When ScIrPdAl (F-43m, no. 216) is calculated with DFT (r2SCAN), the elastic tensor component C11 is 179 GPa, the elastic tensor component C12 is 170 GPa and the elastic tensor component C44 is 78.9 GPa.
When Sr2Pd2Al (Fdd2) is calculated with DFT (r2SCAN), the real dielectric function ε_1(633 nm) is -7.8 and the Im(ε) at 633 nm is 12.
We ran r²SCAN+rVV10 on YAuS₂ (C2/c, no. 15) and found that its theoretical smallest direct band-gap energy E_g,dir is 1.95 eV and its theoretical E_g (with SOC) is 1.54 eV.
When Fe₂As₃ (R-3c, no. 167) is calculated with DFT (r2SCAN), the bulk modulus is 102 GPa.
When Ti₄Ru₅Ga (P4/mmm, no. 123) is calculated with DFT (r2SCAN), the real dielectric function ε_1(633 nm) is 25 and the Im(ε) at 633 nm is 32.
When ordered Ag₂Ga₀.₅Al₀.₅ (P-1, no. 2) is calculated with DFT (r2SCAN), the 4d orbital population per Ag atom (occupied states) is 9.8, the silver 4d band centre (filled states only, Fermi level at zero) is -5.35 eV, the 4s orbital population per Ga atom (occupied states) is 1.3, the gallium 4s band centre (filled states only, Fermi level at zero) is -6.45 eV, the 4p orbital population per Ga atom (occupied states) is 2.5 and the gallium 4p band centre (filled states only, Fermi level at zero) is -3.72 eV.
When Zr₆MnBi₂ (P-62m, no. 189) is calculated with DFT (r2SCAN), the total magnetic moment per atom is 0.0 μB per atom.
We ran DFT (r2SCAN) on CuCrZrS₄ (Cm, no. 8) and found that its mean combined spin moment of each Cr atom and the polarization it induces is 3 μ_B.
We ran DFT (r2SCAN) on Zr₃Se₄ (Cmmm, no. 65) and found that its C_abs/V of a small sphere in water (400–700 nm) is 32 μm²/μm³ and its C_abs/V of a small sphere in water (700–1350 nm) is 7.8 μm²/μm³.
We ran DFT (r2SCAN) on Sr₂Pd₃Bi (R-3m, no. 166) and found that its reflectivity at 450 nm is 51 %, its reflectivity at 550 nm is 59 %, its reflectivity at 633 nm is 59 % and its reflectivity at 650 nm is 58 %.
We ran r²SCAN+rVV10 on K₅PaS₅ (C2/m, no. 12) and found that its volume per atom is 31 Å³ per atom.
We ran DFT (r2SCAN) on Ti₄W₂C₃S₃ (C2/c, no. 15) and found that its Drude plasma frequency is 2.86 eV, its RMS Fermi velocity is 3.39 ×10⁵ m/s, its ρλ is 21.5 ×10⁻¹⁶ Ω m², its lowest plasma frequency ω_p is 2.24 eV, its maximum Drude plasma frequency is 3.15 eV and its ρλ product along the best axis is 18.3 ×10⁻¹⁶ Ω m².
When Ba₃Ga₂Pb₂ (Immm, no. 71) is calculated with DFT (r2SCAN), the real dielectric function ε_1(633 nm) is 6.9 and the Im(ε) at 633 nm is 22.
When Pd₄AlSi (Pnma, no. 62) is calculated with DFT (r2SCAN), the Drude plasma frequency is 4.16 eV, the RMS Fermi velocity is 5.80 ×10⁵ m/s, the ρλ is 17.1 ×10⁻¹⁶ Ω m², the lowest plasma frequency ω_p is 3.52 eV, the maximum Drude plasma frequency is 4.68 eV and the ρλ product along the best axis is 14.1 ×10⁻¹⁶ Ω m².
When CuAuCl₄ (C2/c, no. 15) is calculated with r²SCAN+rVV10, the m_h at 9° to the (100) plane normal is 2.6 m_0, the hole effective mass along the b axis is 6.2 m_0 and the hole effective mass at 9° from the c axis is 7.0 m_0.
We ran r²SCAN+rVV10 on C₂₀H₁₀O₄ (P-1, no. 2) and found that its theoretical band-gap energy is 1.9 eV.
When La₆Se₅S (C2/m, no. 12) is calculated with r²SCAN+rVV10, the C_abs/V of a small sphere in water (400–700 nm) is 37 μm²/μm³ and the C_abs/V of a small sphere in water (700–1350 nm) is 16 μm²/μm³.
We ran DFT (r2SCAN) on Mg17Al11Ge (Cm) and found that its elastic tensor component C46 is 0.1 GPa.
When BaGdAgPo₃ (Cmcm, no. 63) is calculated with r²SCAN+rVV10, the formation energy per atom is -1.2 eV atom⁻¹.
When Li3Ni4O8 (C2/m) is calculated with hybrid DFT (HSE06), the maximum absolute local magnetic moment on Ni (atomic-sphere integration) is 0.89 μ_B and the maximum absolute local magnetic moment on O (atomic-sphere integration) is 0.14 μ_B.
When ScNi₂Si₂ (P4/nmm, no. 129) is calculated with DFT (r2SCAN), the shear modulus G is 64.3 GPa, the E is 170 GPa, the ν is 0.32, the D_calc is 5.34 g/cm³, the bulk modulus B is 160 GPa and the A_U is 0.52.
We ran DFT (r2SCAN) on Ca₃NiPt₈ (R-3m, no. 166) and found that its unscreened Drude ħω_p is 3.63 eV, its lowest of the three principal unscreened plasma energies is 2.30 eV, its LSPR quality factor −ε′/ε″ (λ = 633 nm) is 0.50, its total solar absorptance of an opaque surface is 35 %, its daylight transmission at 10 nm thickness is 25 % and its hyperbolic bandwidth is 0.00 eV.
We ran DFT (r2SCAN) on CaYCu₁₀ (Pmmm, no. 47) and found that its ε″ (interband, 3 eV) is 8.0 and its ε″ (interband, 5 eV) is 5.5.
When La4Mg3Zn (P4/mmm) is calculated with DFT (r2SCAN), the Drude plasma frequency is 2.75 eV, the RMS Fermi velocity is 2.87 ×10⁵ m/s, the ρλ is 21.7 ×10⁻¹⁶ Ω m², the lowest plasma frequency ω_p is 2.35 eV, the maximum Drude plasma frequency is 2.92 eV and the ρλ product along the best axis is 20.3 ×10⁻¹⁶ Ω m².